Calculations on the S–W complex (S_O–W_Hf) in m-HfO₂ (charge -1, spin 3/2, on the O site with 3 Hf at a mean 2.08 Å, about C1 symmetry, nucleus: S with 1 W at 2.29 Å and 2 Hf at 2.40 to 2.49 Å, part of the defect, 2.29 Å from the atom with the most spin) with HSE06 hybrid DFT yield a quadrupole coupling eQVzz/h of ³³S of -4.49 MHz, a field-gradient asymmetry η of 0.43, a net spin on the atom (in its Voronoi cell) of 0.079 electrons, a net s spin on the atom (in its PAW sphere) of -0.003 electrons, a net p spin on the atom (in its PAW sphere) of -0.013 electrons and a net d spin on the atom (in its PAW sphere) of 0.023 electrons.

Calculations on the B–S complex (B_Si–S_O) in alpha-quartz SiO₂ in P3₂21 (charge +2, spin 1/2, about C1 symmetry, nucleus: S with 1 O at 1.58 Å and 1 Si at 2.36 Å, part of the defect and with the most spin) with PBEsol on HSE06 geometries (remark: the sign means little, as η is near 1) yield a quadrupole coupling eQVzz/h of ³³S of -36.6 MHz.

Calculations on S on Si's site next to Zn on Si's site in diamond cubic Si in Fd-3m (charge +1, spin 1/2, about Cs symmetry, nucleus: S with 3 Si at 2.34 to 2.35 Å and 1 Zn at 2.59 Å, part of the defect, 4.03 Å from the atom with the most spin) with r2SCAN on HSE06 geometries (remark: probably depends on the cell's size) yield a quadrupole coupling eQVzz/h of ³³S of 16.9 MHz and a net spin on the atom (in its Voronoi cell) of 0.006 electrons.